DFT results

formula; space group; method; E_form [eV atom⁻¹]
Ag2MgNpS4; P2/m; r2SCAN meta-GGA; -1.1
C7H7BO3; Cc, No. 9; r²SCAN+rVV10; -0.5
YIrGa2; Cmcm, No. 63; r2SCAN meta-GGA; -0.8
Ca2As2Te; I4/mmm; r²SCAN+rVV10; -1.2
Ba3CdTc2O9; P-3m1, No. 164; r2SCAN meta-GGA; -2.3
Ti2SiAsTe2; P-4m2, No. 115; r²SCAN+rVV10; -0.7
Hf3Au5; P4/mmm, No. 123; r2SCAN meta-GGA; -0.6
MnSbF2; R-3m, No. 166; r²SCAN+U+rVV10; -1.9
Ti2PdSn; I4/mmm, No. 139; r2SCAN meta-GGA; -0.5
SrPoO3; P21/c; r2SCAN meta-GGA; -2.0
Sc4AuC2Bi; P-6m2, No. 187; r2SCAN meta-GGA; -0.7
Hf2TaRh5; Pbam, No. 55; r2SCAN meta-GGA; -0.9
Ca2RhSnO6; P21/c; r2SCAN meta-GGA; -2.2
In4CrCl7; C2/m, No. 12; r²SCAN+U+rVV10; -1.1
Cs2PtBr4Cl2; I4/mmm, No. 139; r²SCAN+rVV10; -1.4
Nb4ZnC3; P63/mmc, No. 194; r2SCAN meta-GGA; -0.6